Simulation summary

compound	system	functional	remark	result
Si0.75Ge0.25 (001) 2x1, clean, fully strained to Si, in-plane strain −1.0%	reaction PH3(g) → PH2* + H* (dissociative adsorption) at the two atoms of one dimer (bare Ge and bare Ge), 2.36 nm² cell	transition-state theory on HSE06-D3(BJ)//r2SCAN+rVV10	r2SCAN+rVV10 missed its lab check on barriers; one random arrangement of the alloy	log10 of the rate of crossing the barrier in s⁻¹ (from the gas at 1 Torr, per free site, 400 °C) 3.3; log10 of the rate of crossing the barrier in s⁻¹ (from the gas at 1 Torr, per free site, 600 °C) 3.1; log10 of the rate of crossing the barrier in s⁻¹ (from the gas at 1 Torr, per free site, 800 °C) 3.1; log10 of the rate of crossing the barrier in s⁻¹ (from the gas at 1 Torr, per free site, 1000 °C) 3.0
amorphous Si3N4 with surface densities of 4.3 NH2 and 4.3 NH per nm²	reaction N-H* + AlHMe2 → N-AlMe2* + H2 (AlHMe2 = hydridodimethylaluminium), 1.16 nm² cell	r2SCAN+rVV10	not checked against measurements; its edge-sharing tetrahedra may be unusually reactive; one patch of a glass that a learned potential made; the gaseous product is hardly bound there; the slab has a lower form	reaction energy (from the separated reactants to the adsorbed products) -1.25 eV
Si(100) 2×1 with both atoms of every dimer bearing one H	etch step (*Si)SiCl3 + Cl(g) → *Si• + SiCl4(g) (Cl• breaking the last Si-Si back bond; once the site has reacted with 2 HCl), 1.18 nm² cell	r2SCAN+rVV10	its electronic state is in doubt; the saddle covers only a later part of the step	Si-Cl distance at the transition state (a bond that the reaction forms) 2.08 Å; Si-Si distance at the transition state (a bond that the reaction breaks) 2.73 Å; lower bound on the transition state's imaginary frequency 70 cm-1
amorphous In-Ga-Zn oxide (In:Ga:Zn = 3:1:1)	Zn atom (neighbours O at 1.97, 2.00 and 2.00 Å; H at 1.76 Å; nearest metal In at 3.08 Å; 1.76 Å from the defect) at an O vacancy holding two H (charge +2; as one H on metal and a hydroxyl; the missing O was bonded to 1 In and 3 Zn; nearest metals In at 2.0 Å, Zn at 2.1 Å, Zn at 2.3 Å, Zn at 2.8 Å and Zn at 3.1 Å)	LAK on r2SCAN geometries	such values missed their lab check; a learned potential made the glass	quadrupole coupling C_Q of ⁶⁷Zn 20.2 MHz; field-gradient asymmetry η 0.48